trigonal Cd3SSe2 [#164], substitutional In impurity at the Cd site (In_Cd) (next to 6 Se), 1 out of 12 by PBE → lattice parameter along the a axis 3.999 Å, c-axis length 9.803 Å, mean distance between the dopant and its 6 nearest neighbours 2.839 Å, atomic volume change ΔΩ/Ω_0 0.478 %
trigonal Hf2TiCN2 [#164] by PBE → lowest optical-branch frequency at the BZ center (negative for an imaginary mode) 113.8 1/cm